## GeP<sub>3</sub>SbSi in Pnma, #62, temperature: 300, bands: hse06, carriers: holes, doping: 19
AMSET without the carriers' screening of phonons (r2SCAN's bands fitted to HSE06's, with spin-orbit coupling) results
rate at which polar phonons scatter holes in the pure crystal at 300 K: 8.5 per ps
Seebeck coefficient with 10¹⁹ holes per cm³ at 300 K by AMSET: 367 μV/K